Computed values

Compound & Space group & Theory & Remark & Energy of mixing from GeSc2SeTe3 and GeSc2SeS3 in the Imm2 structure [meV/atom] \\
\hline
GeSc2SeTeS2 & Imm2 & AM05 & doubtful: it includes the strain energy of another functional's geometry & 17.03 \\